DFT results

DFT (r2SCAN) gives Cd2Hf2N (space group P-3m1) a shear modulus of 72 GPa and a Young's modulus of elasticity of 181 GPa. DFT (r2SCAN) gives Al2GaZr (space group P4/mmm) a bulk elastic modulus of 108 GPa. hybrid DFT (HSE06) predicts that TaNdO4 (space group P21/c) (remark: 4f levels left out) has a calculated minimum direct band gap of 5.36 eV. r2SCAN+rVV10 predicts that SiTeS (space group I212121) has a formation energy per atom of -0.37 eV atom⁻¹.